Calculations on monoclinic (P21/c) HfO2 with Tm on 6.25% of the cation sites and compensating vacancies on 1.56% of the O sites (stress-free, one quasi-random Hf30Tm2O63 cell) with r2SCAN+rVV10 yield a mean Born charge of thulium of 3.83 e, a mean Born charge of hafnium of 5.11 e and a mean Born charge of oxygen of -2.55 e.